* NbZr3 in Pmm2, on the lattice of HfZr3: HSE calculated band gap 0.00 eV
* Zn4RhNi in I4/mmm: HSE volume per atom 16.0 A^3/atom
* InAl3P3Sb in Pmm2, +3% biaxial strain in the (001) plane: r²SCAN (remark: without LO-TO splitting) top zone-centre optical mode 406 cm^-1
* HfZrS₂Te₂ in P3̄m1, #164: optB88-vdW volume per atom 26.5 A^3/atom